Computed values

Cd5Hg2S6Se [Imm2], +1% uniaxial strain along [100] / HSE06 hybrid DFT / calculated band gap: 1.22 eV
YZrCo3Al [R3m] / r2SCAN meta-GGA / calculated band gap: 0.00 eV